{"compound": "O-vacancy defect near the interface of an amorphous SiO2 film on amorphous InGaZnO4", "system": "3.3 Å into the amorphous InGaZnO4 from interface 1, total charge +1, reaction: H in the O vacancy → the vacancy + H on a nearby anion", "method": "HISS", "remark": "one path at one site in one model; the reactants have a lower arrangement; not checked against measurements", "activation barrier in the forward direction [eV]": 1.50, "ΔE = E_final − E_initial [eV]": -0.02}
{"compound": "amorphous In-Ga-Zn-O (In:Ga:Zn = 1:3:6)", "system": "Zn atom (bonded to 5 O; 3.93 Å from the defect) at an O vacancy (charge 0; the missing O was bonded to 2 Ga and 2 Zn; nearest metals Ga at 1.4 Å, Ga at 1.6 Å, Zn at 2.1 Å, Zn at 2.5 Å and Zn at 3.3 Å)", "method": "LAK on r²SCAN geometries", "remark": "such values missed their lab check; a learned potential made the glass", "⁶⁷Zn C_Q [MHz]": -20.4}
{"compound": "zinc blende AlN with Zn on 8.33% of the cation sites and O on 8.33% of the anion sites", "system": "stress-free, one quasi-random Al44Zn4N44O4 cell", "method": "HSE06 on r²SCAN+rVV10 geometries", "remark": "this method missed its lab check", "calculated E_gap (counting any defect levels) [eV]": 4.41}
{"compound": "single O-for-Si substitution in the terminating Si plane of NiSi2(111)", "system": "structural relaxation displaces oxygen from the site", "method": "rev-vdW-DF2", "remark": "this method missed its lab check on pure metals", "substitution energy ΔE_sub (O reservoir: H2O gas minus H2, Si reservoir: solid Si) [eV]": 1.09, "energy of segregation from the corresponding site 4.6 Å deep to this site (negative if favorable) [eV]": -0.44}
{"compound": "amorphous Al2O3 with a surface OH density of 7.2 nm⁻²", "system": "C atom (bonded to 2 H and 2 C) of intact adsorbed Si(nPr)Cl3, 0.90 nm⁻² coverage", "method": "r²SCAN ΔSCF on r²SCAN+rVV10 geometries", "remark": "not checked against measurements; one small patch, and a learned potential made the glass; the surface is metastable, as it has a lower form; at best metastable, as a reacted form is lower; a bond of the surface opens", "core-level C 1s binding-energy shift (relative to C bonded to 2 H and 2 C in gaseous Si(nPr)Cl3) [eV]": -1.01, "initial-state part of the C 1s shift (relative to C bonded to 2 H and 2 C in gaseous Si(nPr)Cl3) [eV]": -0.17, "final-state (screening) part of the C 1s shift (relative to C bonded to 2 H and 2 C in gaseous Si(nPr)Cl3) [eV]": -0.84}
{"compound": "Pt(111) with 5.6×10¹⁴ cm⁻² Cl adsorbed on the terrace", "system": "etch step *PtCl2 + *Cl → PtCl3(g) (the Pt is an adatom, and takes Cl from the terrace), 1.07 nm² slab cell", "method": "r²SCAN+rVV10", "remark": "not checked against measurements; its electronic state is in doubt; the open-shell product is less sure", "ΔE_rxn (to separated products) [eV]": 4.00, "ΔE_des of the gaseous product [eV]": 4.02, "energy to desorb the gaseous product from its lowest-energy adsorbed form found [eV]": 4.23}
{"compound": "gas-phase reaction MoCl4(NH2) → MoCl3(NH2) + Cl", "method": "a collision-limit estimate on r²SCAN-D4//PBE0-D3(BJ)", "remark": "not checked against measurements", "upper-bound log10 k(p→∞) at 200 °C, with k in s⁻¹": -11.8, "upper-bound log10 k(p→∞) at 300 °C, with k in s⁻¹": -6.6, "upper-bound log10 k(p→∞) at 400 °C, with k in s⁻¹": -3.0}
{"compound": "gaseous SiH2(NSi2H6)", "system": "name: (disilylamido)dihydridosilicon", "method": "ωB97M-V//ωB97X-D3(BJ)", "Si 3p character of the excess-electron orbital in the relaxed anion [%]": 67, "Si 3s character of the excess-electron orbital in the relaxed anion [%]": 20, "H 1s character of the excess-electron orbital in the relaxed anion [%]": 9, "root-mean-square radius of the excess electron's orbital at the optimized anion geometry [Å]": 1.8}
{"compound": "Si3N4(0001) (β phase, clean surface)", "system": "band of the umbrella of CH3 bonded to N (4 modes per cell) at the reacting site after the step Hf(NEtMe)4 → Hf(NEtMe)3* + NEtMe*, 1.5 nm² per periodic cell", "method": "r²SCAN+rVV10", "remark": "not checked against measurements; the product may have lower forms", "infrared intensity per cell for polarization perpendicular to the surface [km/mol]": 4.6}
{"compound": "Ba-doped monoclinic HfO2 (P21/c) with Ba on 3.12% of cation sites and charge-compensating vacancies on 1.56% of O sites", "system": "zero stress, one Hf31BaO63 special quasirandom structure (SQS)", "method": "DFT (PBEsol)", "mean static dielectric constant at fixed strain": 18.6, "lowest principal clamped static permittivity ε^S": 15.4, "intermediate principal component of the static permittivity tensor (clamped)": 19.7, "highest principal static k value at fixed strain": 20.7}
{"compound": "argutite (germania)", "system": "Ga substitutional on Ge, charge -1, atom: Ge with 6 O at 1.85 to 1.92 Å, 2.9 Å from the defect", "method": "HSE06 ΔSCF on r²SCAN geometries", "remark": "such values missed their lab check", "ΔE_B(Ge 2p) relative to the perfect crystal [eV]": -0.47}
{"compound": "complexation reaction [Ru(H2O)6]³⁺ + C4H5NO4²⁻ = [Ru(C4H5NO4)(H2O)3]⁺ + 3 H2O in water", "system": "ligand, in any protonation state: iminodiacetate", "method": "PBE0-D3(BJ)/SMD//B3LYP-D4 with no outer waters", "remark": "the same calculation in ωB97M-V/SMD missed its lab check; the method's mean absolute error on like measurements is 8.8 log units", "log10 of the association constant at 25 °C": 45.2}
{"compound": "gaseous Ti(NH2)(NMe2)", "system": "name: amido(dimethylamido)titanium", "method": "ωB97X-D3(BJ)", "remark": "a structure keeps a stray imaginary mode", "Ti partial atomic charge (Hirshfeld) [e]": 0.37, "Hirshfeld partial charge on the amido ligand [e]": -0.22, "Hirshfeld (stockholder) charge on the dimethylamido moiety [e]": -0.14, "Hirshfeld spin on Ti": 1.91, "Hirshfeld spin density on the amido ligand": 0.02, "Hirshfeld spin population on the dimethylamido ligand": 0.07}
{"compound": "gas-phase reaction ScCl2(hmds) → ScCl2 + hmds", "system": "hmds: bis(trimethylsilyl)amido", "method": "a collision-limit estimate on ωB97M-V//PBE0-D3(BJ)", "remark": "not checked against measurements; unsure, as CCSD(T) disagrees", "upper-bound log10 k(p→∞) at 200 °C, with k in s⁻¹": -32.4, "upper-bound log10 k(p→∞) at 300 °C, with k in s⁻¹": -23.1, "upper-bound log10 k(p→∞) at 400 °C, with k in s⁻¹": -16.5}
{"compound": "isolated neutral Zr–Rh atom pair", "system": "lowest-lying state found, measured from the free-atom dissociation limit", "method": "scalar-relativistic LDA", "remark": "not checked against measurements", "interatomic potential at 0.3 Å [eV]": 10662.6, "interatomic potential at 0.35 Å [eV]": 7265.4, "interatomic potential at 0.4 Å [eV]": 5127.6, "interatomic potential at 0.45 Å [eV]": 3596.7, "interatomic potential at 0.5 Å [eV]": 2597.4, "interatomic potential at 0.6 Å [eV]": 1465.8}
{"compound": "TaN(100) (cubic, clean, distorted)", "system": "surface Ta atom (bonded to 5 N, and to Cl of the adsorbate; 0.5 Å below the adsorbate-free surface's top heavy atom) beside reacted SiMe3Cl (split into C3H9Si (on Ta) and Cl (on Ta)), 0.65 nm⁻² coverage", "method": "PBEsol ΔSCF on r²SCAN+rVV10 geometries", "remark": "its lab check passed, but had no case like this; the thin slab distorts; the surface is metastable, as it has a lower form; the slab is probably too thin, so it may be 0.4 eV off; its calibration, in a metal, may not carry over; other products may be lower", "E_B(Ta 4f7/2) (E_F = 0, calibrated to one experimental line) [eV]": 23.85}
{"compound": "IrF6* + B* -> IrF5* + BF* on Ir (211)", "method": "optB88-vdW//rev-vdW-DF2", "remark": "the same calculation in rev-vdW-DF2 missed its lab check", "transition-state energy relative to the separately adsorbed reactants [eV]": 0.83}
{"compound": "O dangling bond (one Hf back-bond) near the a-HfO2/1L-WSe2 interface", "system": "1.3 Å from interface 1 on the amorphous HfO2 side", "method": "HISS", "remark": "one site in one model; the same calculation in HSE06 missed its lab check", "CTL (+1/-1) referenced to the VBM of single-layer WSe2 [eV]": 0.23}
{"compound": "Ca single atom + 2 V_S2 (adjacent columns) in free-standing 1H-MoS2 monolayer", "method": "r²SCAN+rVV10", "remark": "not checked against measurements; assumes that the spin changes freely", "penetration barrier through the sheet from the landing site [eV]": 3.87}
{"compound": "gaseous Mg(OEt)", "system": "name: ethoxomagnesium", "method": "ωB97M-V//ωB97X-D3(BJ)", "weight of Mg-centered 3s orbitals in the vertical-ionization hole orbital [%]": 82, "portion of the vertically ionised orbital falling outside the shells occupied in the free atoms [%]": 11, "RMS radius of the orbital vacated by vertical ionization [Å]": 1.8}
{"compound": "bixbyite indium(III) oxide", "space_group": "Ia-3", "system": "migration of the Mg_In–V_In pair, path: the lowest for long-range travel, charge -4", "method": "DFT (PBEsol)", "remark": "the pair may not be bound; not checked against measurements", "migration barrier [eV]": 1.86}
{"compound": "the gas-phase dissociative ionization e⁻ + BHEt → BEt⁺ (rearranged) + H + 2 e⁻", "method": "r²SCAN-D4//ωB97X-D3(BJ)", "remark": "not checked against measurements", "reaction threshold energy from thermochemistry at 0 K [eV]": 11.51}
{"compound": "unsupported (001) nanosheet comprising 4 cationic layers of m-ZrO2 (P21/c)", "system": "adsorbate density 2 H2O/27 Å² on each face", "method": "r²SCAN on r²SCAN+rVV10 geometries", "remark": "not checked against measurements", "relative energy (references: bulk monoclinic P21/c and free H2O, 0 K) [meV per cation]": -39.6}
{"compound": "Mo5SiB2", "space_group": "I4/mcm", "system": "r2SCAN structure", "method": "LAK", "average carrier speed at the Fermi level [×10⁵ m/s]": 4.77}
{"compound": "pseudomorphic Os film on the bare W-terminated WC(0001) surface", "method": "r²SCAN+rVV10 in VASP", "remark": "this method missed its lab check on wetting", "cohesive energy per atom of the first monolayer on the substrate, including film–substrate bonding, vs. free atoms (positive = bound) [eV]": 8.57}
{"compound": "gas-phase dissociation SiH3(OPh)⁺ → SiH3⁺ + OPh", "method": "ωB97M-V//ωB97X-D3(BJ)", "remark": "not checked against measurements", "dissociation energy at 0 K [eV]": 3.73}
{"compound": "amorphous form of InGaZnO4", "system": "O atom (neighbours Ga at 1.83 Å (which has 4 O), Ga at 1.88 Å (4 O), Zn at 1.97 Å (4 O); 2.42 Å from the defect) at interstitial H (charge 0; as H on metal; nearest metals Zn at 1.7 Å, Zn at 2.7 Å, Zn at 2.8 Å, Ga at 2.9 Å and Zn at 3.0 Å)", "method": "DFT (r2SCAN)", "remark": "a learned potential made the glass; this form is never the stable one in HSE06", "contact hyperfine parameter for O-17 [MHz]": -69.0, "smallest-magnitude ¹⁷O A-tensor principal component [MHz]": -54.0, "¹⁷O hyperfine coupling A_yy (intermediate-magnitude principal value) [MHz]": -54.0, "largest-magnitude principal value of the ¹⁷O hyperfine tensor [MHz]": -100}
{"compound": "one tungsten atom on an unsupported 1H-NbS2 monolayer with a pair of sulfur vacancies stacked directly above one another in the two faces", "method": "r²SCAN+rVV10 on rev-vdW-DF2 geometries", "remark": "this method missed its lab check; noisy, as this method makes the sheet falsely magnetic", "E_b at the lowest-energy site, relative to the free atom (positive = bound) [eV]": 6.65, "transition-state energy for penetration relative to the free atom [eV]": -4.24, "relative energy of the deepest site (zero: adatom on pristine sheet) [eV]": -0.28, "transition-state energy for passing through the sheet, relative to an adatom on the pristine sheet [eV]": 2.13}
{"compound": "the gas-phase dissociative electron attachment e⁻ + TeCl4 → TeCl3 + Cl⁻", "method": "CCSD(T)//ωB97X-D3(BJ)", "remark": "not checked against measurements", "reaction threshold energy from thermochemistry at 0 K [eV]": -1.01}
{"compound": "amorphous In-Ga-Zn-O (In:Ga:Zn = 5:1:6)", "system": "O atom (bonded to 4 Zn; 3.05 Å from the defect) at an O vacancy holding one H (charge -1; as H on metal; the missing O was bonded to 2 In and 2 Zn; nearest metals Zn at 1.9 Å, In at 2.1 Å, In at 2.1 Å, Zn at 2.5 Å and In at 3.2 Å)", "method": "DFT (r2SCAN)", "remark": "not checked against measurements; a learned potential made the glass; it may ionize in a larger cell; metals trap two of the electrons, and in HSE06 such forms are almost never as stable as charge +1; without the cell's charged background, about 0.2 eV higher per unit of positive charge; with the core hole its sign may differ", "initial-state chemical shift of the O 1s binding energy from its mean in the defect-free film [eV]": 0.14, "initial-state contribution to the O 1s binding energy shift, referenced to the same atom with no defect present [eV]": 0.15}
{"compound": "hexagonal close-packed zinc", "system": "J ∥ [11-20] on (0001), single crystal, Fuchs-Sondheimer-type diffuse surfaces with p = 0", "method": "r²SCAN + a Boltzmann size-effect model", "remark": "not checked against measurements", "electrical resistivity at T = 295 K for a square cross-section interconnect line with 5 nm width [micro-ohm cm]": 20.0, "electrical resistivity at T = 295 K for a square cross-section interconnect line with 10 nm width [micro-ohm cm]": 13.8, "electrical resistivity at T = 295 K for a square cross-section interconnect line with 20 nm width [micro-ohm cm]": 10.5}
{"compound": "anatase TiO2 with 1 Hf for Ti in 8 formula units", "system": "(101) film at +2% biaxial strain, space group P1", "method": "r²SCAN+rVV10", "remark": "not checked against measurements", "elastic strain energy relative to the stress-free state [meV per formula unit]": 25.0, "average in-plane stress (tensile positive) [GPa]": 5.5}